Simulation summary

crystal	space group	method	remark	result	measured
orthorhombic lithium molybdenum fluoride LiMoF4	Pbcn	r2SCAN+U	the magnetic order is undecided	largest site-resolved magnetic moment 1.71 μB; saturation magnetisation μ_0M_s 0.00 T; energy advantage of parallel spin alignment over the best alternative arrangement 0.0 meV per magnetic atom	-
cubic LaCoO3	-	r²SCAN	-	largest site-resolved magnetic moment 1.78 μB; saturation magnetisation μ_0M_s 0.42 T	LaCoO3 (phase not stated): saturation moment per atom 0.14 μB (film, 10 K, epitaxially strained on LSAT(111))